First-principles data

formula & symmetry & method & mean atomic volume [A^3/atom] \\
\hline
SrMn3HfN5 & Cmc21 & r²SCAN & 12.5 \\